Calculated properties

Formula  Space group  Case  Theory  Maximum atom-resolved spin moment [Bohr magnetons]
(11$\bar{2}$0)-oriented CsMnInCl$_{6}$ surface  P312  6.5 Å slab  PBEsol  4.232